First-principles data

[HSE06 hybrid DFT] V_O–H pair near the orthorhombic Hf0.5Zr0.5O2(100)/amorphous SiO2 heterointerface, d = 5.9 Å from interface 1, in the o-Hf0.5Zr0.5O2 region (remark: one site in one model; a metastable level; the passivant doesn't stay bonded at the defect; a nearby site is lower; a lower state of another sort isn't counted; its depth differs with its charge; this method missed its lab check): defect charge transition energy (+3/+2) above the valence band edge of orthorhombic Hf0.5Zr0.5O2 = 3.60 eV